Calculated properties

Crystal, Space group, System, Functional, Result
cubic Ra2LuPuO6, "Fm-3m, no. 225", -, r2SCAN, V/N 16.5 Å3/atom
hexagonal BaLa2Ga6, "P6/mmm, no. 191", -, r2SCAN, CIE L* 71; colour parameter a* -3; CIELAB b* -5; CIELAB chroma C* 5
rhombohedral magnesium metastannate, "R3c, no. 161", -, r2SCAN, ab-plane effective electron mass 0.34 m₀; c-axis electron effective mass 0.32 m₀
TiNiAu, I4mm, -, r2SCAN, bulk elastic modulus 182 GPa
K2Tl3GaBr6, C2/m, -, r2SCAN+rVV10, conduction-band effective mass along b 0.33 m₀; c-axis electron effective mass 0.35 m₀; electron effective mass perpendicular to the bc plane 1.2 m₀
monoclinic CoAuZn6, "C2/m, no. 12", -, r2SCAN, V/N 14.2 Å3/atom
orthorhombic YAgSeS, "Cmm2, no. 35", -, r2SCAN, electron density-of-states effective mass 0.44 m₀; effective density of states at the conduction band edge at room temperature 7.3e+18 per cm³; ΔE to next CB 0.39 eV; effective mass of holes 0.63 m₀; mdh* 0.62 m₀; hole effective density of states (Nv) at room temperature 1.2e+19 per cm³
hcp samarium, -, -, r2SCAN, Sm 5d contribution to N(EF) in states per eV per Sm atom 1.10
rhombohedral BaRh2Cu, "R-3m, no. 166", -, r2SCAN, C_abs/V of a small sphere in water (400–700 nm) 15 μm²/μm³; C_abs/V of a small sphere in water (700–1350 nm) 3.8 μm²/μm³
tetragonal Nb2RuSi2, "P4/mbm, no. 127", -, r2SCAN, formation energy per atom -0.66 eV per atom
tetragonal ordered IrGa0.75Al0.25, "P4/mmm, no. 123", 193Ir Mössbauer spectroscopy, r2SCAN, mean IS (vs. metallic Ir) -1.11 mm/s
Na2Cr2PaS6, C2/m, -, r2SCAN, "Drude plasma frequency 0.84 eV; Fermi velocity vF (rms) 1.22 ×10⁵ m/s; ρλ 98.5 ×10⁻¹⁶ Ω m²; smallest intraband plasma frequency 0.22 eV; ωp,max 1.20 eV; electrical resistivity times electron mean free path (ρ·λ) for transport along the best axis 52.5 ×10⁻¹⁶ Ω m²"